r2SCAN run on copper (Fm3̄m, #225), Fe_Cu at the ISF on the (111) plane (remark: this method missed its lab check; an electronic state is unsure) finished: change in fault energy per 1% of sites, estimated for a dilute random solid solution = 1.6 mJ/m²